Simulation summary

We ran DFT (r2SCAN) on Re substituting for In in InAl₇N₈ in No. 8 (an ordered alloy) and found that its distance between Re and its nearest neighbor N in the +1 charge state is 1.92 angstrom, its Δr(Re) from the lattice site, q = +1 is 0.26 angstrom, its distance between Re and its nearest neighbor N in the 0 charge state is 1.99 angstrom and its Δr(Re) from the lattice site, q = 0 is 0.44 angstrom.
We ran DFT (r2SCAN) on Cr diffusion via vacancies in TiB₂ in No. 191 (on Ti's site, paired with a vacancy of Ti) and found that its QTAIM (Bader) net atomic charge of Cr at the saddle point is 0.90 e, its local magnetic moment on Cr in the transition state is 1.02 μB, its defect relaxation volume in the saddle-point configuration is 1.5 Å^3, its shortest Cr-B interatomic distance at the saddle point is 2.27 angstrom and its shortest Cr-Ti interatomic distance at the saddle point is 2.45 angstrom.
We ran transition-state theory with Eckart tunneling on PW6B95-D3(BJ)//ωB97X-D3(BJ) on the gas-phase formation of Rh(CH₃O)₂F₄ and HF from Rh(CH₃O)F₅ and CH₃OH by protonolysis (remark: the same calculation in ωB97M-V missed its lab check on rates; spin-contaminated; a ground state's spin is unsure; needs a change of spin, so may be far slower; another path, which needs no crossing of spins, may set the rate; overstated, as the saddle lies below the reactants) and found that its log₁₀(k∞/cm³ molecule⁻¹ s⁻¹) at 100 °C for the quartet pathway is -11.0, its log₁₀(k∞/cm³ molecule⁻¹ s⁻¹) at 200 °C for the quartet pathway is -11.4, its log₁₀(k∞/cm³ molecule⁻¹ s⁻¹) at 300 °C for the quartet pathway is -11.6 and its log₁₀(k∞/cm³ molecule⁻¹ s⁻¹) at 400 °C for the quartet pathway is -11.8.
We ran PBE0-D3(BJ)/SMD//B3LYP-D4 with no outer waters and a literature proton hydration energy on the reaction [Ru(C₃H₃O₄)(H₂O)₄]⁺(aq) ⇌ [Ru(C₃H₂O₄)(H₂O)₄](aq) + H⁺(aq) (ligand, in any protonation state: malonate) (remark: the same calculation in ωB97M-V/SMD missed its lab check; the method's mean absolute error on like measurements is 4.1 log units) and found that its −log₁₀ Ka (T = 25 °C) is 2.4.
We ran rev-vdW-DF2 on the dissociation of adsorbed SiCl₃I into adsorbed SiCl₃ and I on the Si/Ti-terminated Ti₅Si₃(0001) surface (remark: this method missed its lab check; the program warned about an electronic state; it probably has a faster way to split) and found that its transition-state energy relative to the adsorbed reactant is 0.27 eV and its ETS relative to the gas-phase reactant is -2.34 eV.
We ran RPBE//r²SCAN+rVV10 on the etch step *GaF2 + HF(g) → *GaF2-F + H (on 1 N) (HF splitting its H-F bond) on GaN(0001) at θ(F) = 0.75 ML with respect to top-layer Ga (1.05 nm² cell) (remark: not checked against measurements; the polar slab has an unscreened field) and found that its E_ads of the reactant prior to reaction (more negative = stronger binding) is -0.53 eV.
When the band of the antisymmetric Ru-C stretch of C bonded to O and Ru (mixed with the skeletal bend at C bonded to three C and Ru; the higher in wavenumber of 2 such; one mode per cell) at the reacting site after the step Ru(dmbd)(CO)3 → Ru(dmbd)(CO)2* + CO (dmbd = 2,3-dimethylbutadiene) on (0001)-oriented α-Al₂O₃ with a hydroxylated surface (15.3 bridging OH sites/nm²) (1.4 nm² cell) is calculated with rev-vdW-DF2 (remark: not checked against measurements; the product may have lower forms), the IR intensity per cell from the dynamic dipole normal to the surface is 0.0 km/mol.
We ran hybrid DFT (HSE06) on diffusion of interstitial Zr in zircon-type HfSiO₄ (path: the lowest for long-range travel along one line, charge +4) (remark: not checked against measurements) and found that its activation barrier for hopping is 1.25 eV.
When the aqueous cleavage of the Ti-O bond of Ti(OH)3-OTi(OH)3 (a cluster model of TiO2) by H3PO4 (2 further explicit waters, etchant at 1 mol/L, a path on which the metal first binds the new group) is calculated with r²SCAN-D4/SMD//B3LYP-D4 (remark: this method missed its lab check; includes the metal's uptake of water; the metal may hold too few waters; forms with a further bridge, which can be much lower, were left out), the ΔG(separated reactants → reactant complex) at 25 °C is -26.9 kJ/mol, the Gibbs energy of activation Δ‡G for TS1 measured from the isolated reactants (formation of the Ti-O bond, 25 °C) is -25.1 kJ/mol, the ΔG of the intermediate vs. separated reactants (bond intact, new ligand other than H2O on the metal, 25 °C) is -46.1 kJ/mol, the ΔG of TS2 vs. separated reactants (Ti–O cleavage, 25 °C) is 7.0 kJ/mol and the Gibbs free energy of the product complex relative to the separated reactants at 25 °C is -19.2 kJ/mol.
We ran DFT (r2SCAN) on an O atom (bonded to 4 Ga; 2.66 Å from the defect) at interstitial H (charge -1; as H on metal; nearest metals Ga at 1.7 Å, Ga at 1.9 Å, Ga at 2.7 Å, Ga at 3.3 Å and Ga at 3.4 Å) in amorphous gallium zinc oxide with an atomic Ga:Zn ratio of 5:1 (remark: such values missed their lab check; a learned potential made the glass; usually not the lowest form at this charge) and found that its ¹⁷O quadrupole coupling constant (C_Q) is -2.79 MHz and its asymmetry ηQ of the quadrupole coupling tensor is 0.85.
We ran r²SCAN+rVV10 on a freestanding Hf₀.₅Zr₀.₅O₂ membrane with (011) faces and 8 cation layers, derived from the polar oIII polymorph (Pca2_1) (polar axis c, Hf and Zr in alternate planes, at -1.5% biaxial strain, bare) (remark: this method missed its lab check; it may have no barrier to the lower form; only metastable) and found that its percent change in the distance between cation planes 1 and 2 with respect to the bulk (counting from the positively polarized surface) is -23.2 %, its percent change in the distance between cation planes 2 and 3 with respect to the bulk (counting from the positively polarized surface) is 11.8 %, its percent change in the distance between cation planes 3 and 4 with respect to the bulk (counting from the positively polarized surface) is -3.3 %, its percent change in the distance between cation planes 4 and 5 with respect to the bulk (counting from the positively polarized surface) is 13.6 %, its percent change in the distance between cation planes 5 and 6 with respect to the bulk (counting from the positively polarized surface) is -16.0 % and its percent change in the distance between cation planes 6 and 7 with respect to the bulk (counting from the positively polarized surface) is 13.6 %.
We ran HSE06 on r²SCAN geometries on an O atom (bonded to 3 In; to 4 In without the defect; 3.59 Å from the defect) at interstitial H (charge -1; as a hydroxyl; nearest metals In at 2.6 Å, In at 2.7 Å, In at 2.7 Å, In at 3.0 Å and In at 3.1 Å) in amorphous indium zinc oxide with an atomic In:Zn ratio of 5:1 (remark: such values missed their lab check; a learned potential made the glass; it may ionize in a larger cell; metals trap two of the electrons, and in HSE06 such forms are almost never as stable as charge +1; includes a lasting rearrangement of the glass) and found that its ¹⁷O quadrupole coupling constant (C_Q) is 5.50 MHz.